Computed values

hydroxylated monoclinic HfO2(-111), with 2.3 terminal OH and 2.3 bridging OH per nm², reaction O-Ti(OiPr)3* + H2O → O-Ti(OH)(OiPr)2* + iPrOH (co-reactant's ligand exchange; following O-H* + Ti(OiPr)4 → O-Ti(OiPr)3* + iPrOH; the grafted Ti is bonded to two O of the surface), 1.31 nm² cell
functional: ωB97M-V//r²SCAN+rVV10
remark: not checked against measurements
reactant adsorption energy (negative if bound): -1.28 eV
reaction energy ΔE, separated reactants → separated products: 0.32 eV
energy of reaction from isolated reactants to adsorbed products, before any product desorbs: 0.21 eV
energy needed to release the adsorbed product into the gas phase: 0.10 eV

clean, unpassivated diamond(100) (2 × 1) with non-buckled dimers, etch step XeF2(g) → F (on 1 C) + XeF (on 1 C) (XeF2 breaking its Xe-F bond), 1.01 nm² supercell
functional: r²SCAN+rVV10
remark: not checked against measurements; r2SCAN+rVV10's magnetism here may be an artefact
E_ads of the reactant (negative if bound): -0.38 eV
energy of reaction (infinitely separated reactants to product): -2.84 eV

bare GaAs(110), reaction PH2C(CH3)3(g) → PHC(CH3)3* + H* (dissociative adsorption; PHC(CH3)3 goes to the As atom and H to the Ga atom) at two top atoms that face each other across a trough (bare Ga and bare As), surface cell area 1.35 nm²
functional: RPBE//r²SCAN+rVV10
remark: not checked against measurements
reactant adsorption energy (negative if bound): -0.23 eV
E_rxn (product vs. separated reactants): 0.71 eV

Si0.5Ge0.5(100)-(2×1) surface, each dimer atom capped by one F, etch step F2(g) → F (on a further Ge and a further Si) + F (on the site's own Si), with the surface's Ge-Si parted (the first reaction of F2 near the Si-Ge dimer bond of (*Ge)2(*GeF)SiF), near the site: one Ge atom starts bonded to F at 1.74, Si at 2.40, Si at 2.41, Si at 2.46 Å, 1.22 nm² cell
functional: r²SCAN+rVV10
remark: not checked against measurements; one random arrangement of the alloy
reactant adsorption energy before reaction (negative means binding): -0.22 eV
product energy with respect to the separated reactants: -6.94 eV

bare (110)-oriented GaSb substrate, etch step *Ga + *SbH2 + HBr(g) → *Ga-Br + SbH3(g) (HBr turning SbH2 into SbH3; once the site has reacted with 2 HBr), 1.58 nm² supercell
functional: rev-vdW-DF2//r²SCAN+rVV10
remark: not checked against measurements
E_ads of the reactant (negative if bound): -0.50 eV
overall reaction energy (isolated reactants to isolated products): 0.42 eV
ΔE on going from isolated reactants to isolated products at the preferred site among those tested: -0.49 eV
ΔE_rxn from isolated reactants to adsorbed products (before desorption): -0.21 eV

β-Si3N4(0001) at surface densities of 6.0 F nm⁻² and 6.0 NH nm⁻², etch step (*N)2(*NH)SiF + CF4(g) → (*N)2SiF2 + *NH(CF3) (CF4 breaking the Si-N back bond (to *NH)), 1.50 nm² supercell
functional: HSE06-D3(BJ)//r²SCAN+rVV10
remark: not checked against measurements
E_ads of the reactant (negative if bound): -0.17 eV
energy of reaction (infinitely separated reactants to product): 2.99 eV
reaction energy at the most favourable site found (product relative to separated reactants): 2.64 eV

hydrogen-terminated silicon (110) with one Si-H bond per top-layer atom, etch step Br2(g) → Br (held as an anion, near the surface but with no covalent bond to it) + Br (on a further Si and its neighbour Si), with the surface's Si-Si parted (the first reaction of Br2 near the Si-Si chain bond of (*Si)(*SiH)2SiBr), 1.25 nm² supercell
functional: rev-vdW-DF2//r²SCAN+rVV10
remark: not checked against measurements
E_ads of the reactant (negative if bound): -0.38 eV
energy of reaction (infinitely separated reactants to product): 0.15 eV

pristine rutile GeO2(110), etch step ClF3(g) → ClF2 (on 1 O) + F (on 1 Ge) (ClF3 breaking its Cl-F bond), 1.07 nm² supercell
functional: rev-vdW-DF2//r²SCAN+rVV10
remark: not checked against measurements; sensitive to the slab's thickness
E_ads of the reactant (negative if bound): -0.72 eV
energy of reaction (infinitely separated reactants to product): -1.79 eV

fluorinated α-Al2O3(0001) with 5.1 terminal and 5.1 bridging F per nm², etch step *AlF + *O + HF(g) → *AlF-F + *O-H (HF splitting its H-F bond), at a site with one Al that starts bonded to O at 1.78, O at 1.80, O at 1.88, O at 1.92, O at 1.97 and F at 1.89 Å, 1.37 nm² cell
functional: RPBE//r²SCAN+rVV10
remark: not checked against measurements
E_ads of the reactant (negative if bound): -0.25 eV

amorphous SiO2 with a surface OH density of 4.1 nm⁻², reaction O-H* + SiH3(NsBu2) → O-SiH3* + HNsBu2 (first ligand exchange; NsBu2 = di-sec-butylamido), 1.45 nm² surface cell
functional: HSE06-D3(BJ)//r²SCAN+rVV10
remark: not checked against measurements; one patch of a glass that a learned potential made
E_ads before reaction (negative = bound): -1.12 eV
overall reaction energy ΔE (isolated reactants → isolated products): -0.70 eV
final-state energy with the by-product desorbed, referenced to the isolated reactants (best site found): -0.86 eV
E(adsorbed products before desorption) − E(separated reactants): -1.47 eV
energy change on desorption of the product molecule (adsorbed → gas): 0.77 eV

hydrogen-terminated germanium (110) with one Ge-H bond per top-layer atom, etch step Br2(g) → Br (on a further Ge and a further Ge) + Br (on a further H), with the surface's Ge-Ge and Ge-H parted, which frees HBr (the first reaction of Br2 near the Ge-Ge back bond of (*Ge)(*GeH)2GeH), 1.36 nm² supercell
functional: rev-vdW-DF2//r²SCAN+rVV10
remark: not checked against measurements
E_ads of the reactant (negative if bound): -0.43 eV
energy of reaction (infinitely separated reactants to product): -0.58 eV

(01-12) surface of α-AlF3 at its pentacoordinate site, ligand transfer F* + TiCl4 → Cl* + TiFCl3, which hands Cl to a top Al atom (originally bonded to 5 F; already with 1 Cl in place of as many F), surface unit cell of 1.92 nm²
functional: ωB97M-V//r²SCAN+rVV10
remark: not checked against measurements
reactant adsorption energy before reaction (negative means binding): -1.59 eV